Simulation summary

Q: What does DFT-LDA give for Au2 Ge1 Se2 Te1 in Imm2?
A: The density of states within about 0.2 eV of the Fermi level is 0.197 states/eV per atom.